Ir1 Ru1 (#187) | DFT-LDA | electronic density of states near the Fermi level (within about 0.2 eV) 0.870 states/eV per atom | average vF 5.598 10⁵ m/s